Crystal & Symmetry & System & Theory & Remark & Result \\
\hline
YSiH(0 0 1) surface & Cmcm & - & DFT-r2SCAN & - & surface energy 1.1 J/m² \\
CaCuAl₄ & Cmcm & - & DFT-r2SCAN & - & phonon-limited resistivity at 300 K along the best direction in r2SCAN 10.37 μΩ cm \\
Ca₅Cr₂N₇ & P-1 & - & DFT-r2SCAN & - & volume 14 Å³ per atom \\
MnPd₃O₆ & Cmmm & temperature: 300 & Boltzmann equation in the hybrid HSE06 & without scattering by spins & mean lattice thermal conductivity at 300 K by the Boltzmann equation in HSE06 25.36 W/(m K); lattice thermal conductivity in its worst direction at 300 K by the Boltzmann equation in HSE06 19.02 W/(m K); ratio of the best direction's lattice thermal conductivity to the worst's at 300 K by the Boltzmann equation in HSE06 1.67 \\
Lu₄Ni₂C₅ & Pmm2 & - & DFT-r2SCAN & - & root-mean-square Fermi velocity 4.34 10⁵ m/s; plasma frequency along a 4.35 eV; plasma frequency along b 1.00 eV; plasma frequency along c 1.86 eV \\
Ag₃PS₄ (silver thiophosphate) & Pmn2₁ & - & DFT-HSE06 & - & complexity factor of the holes in HSE06 1.2; hole mass in HSE06, in the lightest direction 0.56 mₑ; hole mass in HSE06, in the heaviest direction 2.82 mₑ; least vertical distance from the holes' band to the next, near its edge, in HSE06 0.24 eV; assured complexity factor of the holes in HSE06 1.2; assured density-of-states mass of the holes in HSE06 1.12 mₑ \\
BaSn₃O₄ & R3m & - & DFT-r2SCAN & - & formation energy -1.7 eV per atom \\
TbMn₆Sn₄Ge₂ & P6/mmm & - & DFT-r2SCAN & - & density 7.90 g/cm³; energy above competing phases 16 meV/atom; states at Fermi level 0.53 per eV per atom \\
Mn₅V₄O₁₂ & C2/c & - & r2SCAN+U & - & volume 11 Å³ per atom \\
Ag₂ZnSiS₄ & Pc & - & DFT-r2SCAN & - & formation energy -0.6 eV per atom \\
V8O & C2/m & temperature: 300, grain: 20 & Boltzmann equation in r2SCAN+rVV10 & without scattering by electrons; metallic, and in good metals electrons carry most of the heat; the lattice part leaves out scattering by electrons, so may be too high & mean lattice thermal conductivity at 300 K by the Boltzmann equation in r2SCAN 45.57 W/(m K); lattice thermal conductivity in its worst direction at 300 K by the Boltzmann equation in r2SCAN 40.87 W/(m K); ratio of the best direction's lattice thermal conductivity to the worst's at 300 K by the Boltzmann equation in r2SCAN 1.23; mean lattice thermal conductivity in r2SCAN with dispersion forces at 300 K in grains of 20 nm 11.33 W/(m K) \\
TiP-type ZrAs & P63/mmc & - & DFT-r2SCAN & - & resistivity at 300 K of a square wire 8 nm wide in r2SCAN, with any correction for spin-orbit coupling 54.5 μΩ cm; Drude lifetime of the electrons at 300 K 15.3 fs; phonon-limited resistivity at 77 K by Ziman's formula in r2SCAN, with any correction for spin-orbit coupling 5.24 μΩ cm; plasma energy in r2SCAN 2.95 eV; rise of the phonon-limited resistivity with temperature at 300 K in r2SCAN, with any correction for spin-orbit coupling 0.367 % per K; ratio of the highest to the lowest resistivity by direction in r2SCAN, with any correction for spin-orbit coupling 1.67 \\